First-principles data

We ran hybrid DFT (HSE06) on TiZnN2 (No. 156) and found that its computed band gap Eg is 2.15 eV.
When CuCrV2 (No. 123) is calculated with hybrid DFT (HSE06), the computed band gap Eg is 0.00 eV.
We ran hybrid DFT (HSE06) on TiSrF6 (No. 166) (constrained to the SrCrF6 lattice) and found that its computed band gap Eg is 6.61 eV.
When Ta2Ca2O7 (No. 12) is calculated with M05-2X, the computed band gap Eg is 9.37 eV.